ordered Zr0.25Ti0.75Ru (Im-3m) by r2SCAN meta-GGA -> theoretical density 8.74 g cm⁻³, formation energy with respect to competing phases 43 meV atom⁻¹, cohesive energy E_c 6.38 eV atom⁻¹, D(E_F) 0.24 per eV per atom
CsB4C2N3 (C2/c) by r2SCAN meta-GGA -> theoretical density 2.61 g cm⁻³, formation energy with respect to competing phases -46 meV atom⁻¹
β-NaVO3 (Pnma) by r2SCAN meta-GGA -> theoretical density 2.82 g cm⁻³, formation energy with respect to competing phases 59 meV atom⁻¹, cohesive energy E_c 5.30 eV atom⁻¹; vs observed: density 2.92 g/cm³ (β, metamunirite, calculated from unit cell, X-ray)
La1 O6 Sb1 W1 (Pna21) by r2SCAN meta-GGA -> theoretical density 6.46 g cm⁻³, formation energy with respect to competing phases 86 meV atom⁻¹, cohesive energy E_c 6.00 eV atom⁻¹
Mg3Be8Al6GeSiN16 (P3m1) by r2SCAN meta-GGA -> theoretical density 3.32 g cm⁻³, formation energy with respect to competing phases 89 meV atom⁻¹, cohesive energy E_c 5.30 eV atom⁻¹
Bi1 Nb1 O4 (P2/c) by r2SCAN meta-GGA -> theoretical density 7.66 g cm⁻³, formation energy with respect to competing phases 15 meV atom⁻¹, cohesive energy E_c 5.61 eV atom⁻¹; vs observed: Bi1 Nb1 O4 (phase not stated): density 7.297 g/cm³ (from XRD lattice parameters)
Ca1 Sb2 U1 (R-3m) by r2SCAN meta-GGA -> theoretical density 6.76 g cm⁻³, formation energy with respect to competing phases -9 meV atom⁻¹, cohesive energy E_c 4.09 eV atom⁻¹
S2 Sb1 (C2/m) by r²SCAN+D4 -> theoretical density 4.26 g cm⁻³, formation energy with respect to competing phases 9 meV atom⁻¹
Th(OH)2F2 (P42/mbc) by r2SCAN meta-GGA -> theoretical density 5.34 g cm⁻³, formation energy with respect to competing phases 115 meV atom⁻¹, cohesive energy E_c 5.40 eV atom⁻¹
As1 Ga1 Ta1 (P4/nmm) by GGA-PBEsol -> theoretical density 10.89 g cm⁻³, formation energy with respect to competing phases 45 meV atom⁻¹, D(E_F) 0.38 per eV per atom
GaOF (Pmmn) by r²SCAN+rVV10 -> theoretical density 5.46 g cm⁻³, formation energy with respect to competing phases 64 meV atom⁻¹, cohesive energy E_c 4.69 eV atom⁻¹
Ag3 O4 V1 (P-43n) by r2SCAN meta-GGA -> theoretical density 6.41 g cm⁻³, cohesive energy E_c 4.31 eV atom⁻¹
Pt1 V5 Zn2 (P-4m2) by r2SCAN meta-GGA -> theoretical density 8.99 g cm⁻³, formation energy with respect to competing phases 110 meV atom⁻¹, cohesive energy E_c 4.20 eV atom⁻¹, D(E_F) 0.75 per eV per atom
In3 Mo12 Rb1 S7 Te5 (Pm) by r²SCAN+rVV10 -> theoretical density 6.27 g cm⁻³, formation energy with respect to competing phases 52 meV atom⁻¹, cohesive energy E_c 4.64 eV atom⁻¹
Bi2 F4 S1 (Cmc21) by r²SCAN+rVV10 -> theoretical density 7.61 g cm⁻³, formation energy with respect to competing phases 54 meV atom⁻¹, cohesive energy E_c 3.76 eV atom⁻¹
MgPd2Pb2 (P-3m1) by r2SCAN meta-GGA -> theoretical density 10.04 g cm⁻³, formation energy with respect to competing phases 64 meV atom⁻¹, cohesive energy E_c 3.46 eV atom⁻¹, D(E_F) 0.42 per eV per atom
Ca2PbBiMn5AlO16 (Pm) by r²SCAN+U+rVV10 -> theoretical density 5.62 g cm⁻³, formation energy with respect to competing phases 20 meV atom⁻¹
Ca1 Mo1 O24 Y12 Zr2 (P-1) by r2SCAN meta-GGA -> theoretical density 5.00 g cm⁻³, formation energy with respect to competing phases 96 meV atom⁻¹, cohesive energy E_c 7.05 eV atom⁻¹
Ni4 Sn1 Y1 (F-43m) by r2SCAN meta-GGA -> theoretical density 8.58 g cm⁻³, formation energy with respect to competing phases 49 meV atom⁻¹, cohesive energy E_c 4.66 eV atom⁻¹, D(E_F) 0.82 per eV per atom
Co3 Mn1 Ti2 (R-3m) by r2SCAN meta-GGA -> theoretical density 7.04 g cm⁻³, formation energy with respect to competing phases 153 meV atom⁻¹, cohesive energy E_c 4.71 eV atom⁻¹, D(E_F) 0.87 per eV per atom
In1 K1 Sb2 (P42/mnm) by r²SCAN+rVV10 -> theoretical density 4.53 g cm⁻³, formation energy with respect to competing phases 44 meV atom⁻¹, cohesive energy E_c 2.67 eV atom⁻¹
Cs3 Li3 Rb1 Te3 (P4/nmm) by r²SCAN+rVV10 -> theoretical density 3.70 g cm⁻³, formation energy with respect to competing phases 27 meV atom⁻¹, cohesive energy E_c 2.67 eV atom⁻¹, D(E_F) 0.12 per eV per atom
Sb2SeS2 (P21/m) by r²SCAN+rVV10 -> theoretical density 4.51 g cm⁻³, cohesive energy E_c 3.17 eV atom⁻¹
Cs1 Pt2 Si2 (I4/mmm) by r2SCAN meta-GGA -> theoretical density 7.70 g cm⁻³, formation energy with respect to competing phases 85 meV atom⁻¹, cohesive energy E_c 4.81 eV atom⁻¹, D(E_F) 0.53 per eV per atom